compound & symmetry & functional & result \\
\hline
PbVI₄ & C2/m & r2SCAN+U+rVV10 & in-plane conduction-band effective mass 1.6 m0; electron DOS effective mass 1.1 m0; effective density of states at the conduction band edge at 300 K 2.8e+19 per cm³; energy separation to the next conduction band of the same spin 0.17 eV; ΔE from CBM to opposite-spin CBM 0.19 eV; mh* 1.7 m0 \\
HgMn₅Cl₁₂ & C2/m & r2SCAN+U+rVV10 & in-plane conduction-band effective mass 1.9 m0; electron DOS effective mass 1.6 m0; effective density of states at the conduction band edge at 300 K 5.3e+19 per cm³; energy separation to the next conduction band of the same spin 1.42 eV; ΔE from CBM to opposite-spin CBM 0.08 eV; mh* 3.3 m0 \\
Sn₂P₂O₇ (tin(II) pyrophosphate) & C2/c & r2SCAN+rVV10 & in-plane conduction-band effective mass 2.0 m0; electron DOS effective mass 6.3 m0; effective density of states at the conduction band edge at 300 K 4e+20 per cm³; E_CB2 − E_CB1 0.00 eV; mh* 0.75 m0; intralayer hole effective mass 0.58 m0 \\
ZrTiS₆ & Pm & r2SCAN+rVV10 & in-plane conduction-band effective mass 0.71 m0; electron DOS effective mass 1.5 m0; effective density of states at the conduction band edge at 300 K 4.4e+19 per cm³; E_CB2 − E_CB1 0.46 eV; mh* 0.86 m0; intralayer hole effective mass 0.58 m0 \\
Sb₃SBr₇ & Cm & r2SCAN+rVV10 & in-plane conduction-band effective mass 0.36 m0; electron DOS effective mass 0.51 m0; effective density of states at the conduction band edge at 300 K 9.1e+18 per cm³; E_CB2 − E_CB1 0.55 eV; mh* 1.6 m0; intralayer hole effective mass 1.4 m0 \\
Pb₂CdO₂F₂ & C2/m & r2SCAN+rVV10 & in-plane conduction-band effective mass 0.51 m0; electron DOS effective mass 0.79 m0; effective density of states at the conduction band edge at 300 K 1.8e+19 per cm³; E_CB2 − E_CB1 1.11 eV; mh* 3.7 m0; intralayer hole effective mass 5.8 m0 \\
YSBr & Pmmn & r2SCAN+rVV10 & in-plane conduction-band effective mass 0.88 m0; electron DOS effective mass 1.2 m0; effective density of states at the conduction band edge at 300 K 3.4e+19 per cm³; E_CB2 − E_CB1 0.07 eV; mh* 0.63 m0; intralayer hole effective mass 0.43 m0 \\
LiPtBr₄ & P2₁/c & r2SCAN+rVV10 & in-plane conduction-band effective mass 6.0 m0; electron DOS effective mass 8.1 m0; effective density of states at the conduction band edge at 300 K 5.8e+20 per cm³; energy separation to the next conduction band of the same spin 0.00 eV; mh* 9.8 m0; intralayer hole effective mass 7.7 m0 \\
Sr2SnI6 & C2/m & r2SCAN+rVV10 & in-plane conduction-band effective mass 0.51 m0; electron DOS effective mass 1.7 m0; effective density of states at the conduction band edge at 300 K 5.7e+19 per cm³; E_CB2 − E_CB1 0.70 eV; mh* 1.3 m0; intralayer hole effective mass 1.2 m0 \\
LiNpCl6 & C2/m & r2SCAN+rVV10 & in-plane conduction-band effective mass 12 m0; electron DOS effective mass 12 m0; effective density of states at the conduction band edge at 300 K 1e+21 per cm³; energy separation to the next conduction band of the same spin 0.00 eV; mh* 8.0 m0; intralayer hole effective mass 5.9 m0 \\
Tl₂HAsO₄ & P1 & r2SCAN meta-GGA & in-plane conduction-band effective mass 0.47 m0; electron DOS effective mass 0.71 m0; effective density of states at the conduction band edge at 300 K 1.5e+19 per cm³; E_CB2 − E_CB1 2.00 eV; mh* 0.92 m0; intralayer hole effective mass 1.2 m0 \\
C₂H₂BrN₃Zn & P2₁/c & r2SCAN+rVV10 & in-plane conduction-band effective mass 4.3 m0; electron DOS effective mass 5.2 m0; effective density of states at the conduction band edge at 300 K 2.9e+20 per cm³; E_CB2 − E_CB1 0.00 eV; mh* 10 m0; intralayer hole effective mass 9.9 m0 \\